Simulation summary

Calculations on antiperovskite SnSr$_{3}$O (space group Pm$\bar{3}$m, #221) (uniaxially strained by -1.6% along [001]) with AM05 yield a lowest ω$_{opt}$(Γ) (< 0 if imaginary) of 82.27 cm⁻¹. With DFT (PBEsol), we obtain for AlInSc$_{2}$N$_{4}$ (space group R$\bar{3}$m, #166) a formation enthalpy of -1.26 eV atom⁻¹. With PET-OMAD-S (machine-learned potential), we obtain for Ga2BiSb (space group P-4m2) a volume of 30.0 Å³/atom. With BEEF-vdW, we obtain for YCaSe$_{2}$ (space group R$\bar{3}$m, #166) an electronic DOS in a window of about ±0.2 eV centered on the Fermi energy of 0.399 states/eV per atom, an average v$_{F}$ of 5.808 10⁵ m/s, a Drude ħω_p (rms average over x, y and z) of 4.165 eV, a basal-plane Drude plasma energy ħω_p of 4.523 eV, a free-carrier plasma energy in the c direction of 3.335 eV and a direction-averaged ρλ of 19.08 10⁻¹⁶ Ω m². Calculations on ordered CdS$_{0.2}$Te$_{0.8}$ (space group R3m, #160) (uniaxially strained by +1.6% along [1$\bar{1}$00]) with MN12-SX yield a calculated lowest direct bandgap of 1.006 eV. Calculations on LaYPS (space group R3m) with DFT (r2SCAN) yield an electronic DOS in a window of about ±0.2 eV centered on the Fermi energy of 0.339 states/eV per atom, an average v$_{F}$ of 6.929 10⁵ m/s, a Drude ħω_p (rms average over x, y and z) of 4.635 eV, a basal-plane Drude plasma energy ħω_p of 4.615 eV, a free-carrier plasma energy in the c direction of 4.673 eV and a direction-averaged ρλ of 17.80 10⁻¹⁶ Ω m². Calculations on TlIr$_{2}$Sc$_{3}$ (space group P4/mmm, #123) with HISS yield a volume of 18.8 Å³/atom. With DFT (LDA), we obtain for Zn3AlO4 (space group I-42m) a volume of 11.4 Å³/atom. Calculations on NbW$_{2}$Ta$_{2}$ (space group C2/m, #12) with r2SCAN+SOC yield an electronic DOS in a window of about ±0.2 eV centered on the Fermi energy of 0.889 states/eV per atom. Calculations on HfNb3CN3 (space group P3m1) with DFT (r2SCAN) yield a bulk resistivity at room temperature of 51.4 μΩ·cm. With PET-OMat-S (machine-learned potential), we obtain for IrLaGe (space group I4$_{1}$md, #109) a volume of 23.1 Å³/atom. Calculations on AgPd$_{3}$Hf$_{2}$ (space group P4mm, #99) (uniaxially strained by +1% along [001]) with hybrid DFT (HSE06) yield a calculated VBM–CBM gap of 0.00 eV. Calculations on RhTi$_{2}$ (space group I4/mmm, #139) with DFT (PBEsol) yield an electronic DOS in a window of about ±0.2 eV centered on the Fermi energy of 0.467 states/eV per atom, an average v$_{F}$ of 4.181 10⁵ m/s, a shear modulus (VRH average) of 91.18 GPa, a Hill Young's modulus E$_{H}$ of 233.4 GPa, a second-order elastic constant C$_{11}$ of 303.4 GPa and a second-order elastic constant C$_{12}$ of 118.9 GPa. Calculations on ZnAgCuSiS$_{4}$ (space group I$\bar{4}$, #82) with PET-OMAD-S (machine-learned potential) yield a lowest ω$_{opt}$(Γ) (< 0 if imaginary) of 63.77 cm⁻¹. With DFT (r2SCAN), we obtain for BaFeCoP2 (space group I-4m2) a volume of 17.6 Å³/atom. With MVS, we obtain for PtMn$_{3}$ (space group Pm$\bar{3}$m, #221) a net magnetic moment μ of 2.69 Bohr magnetons per atom.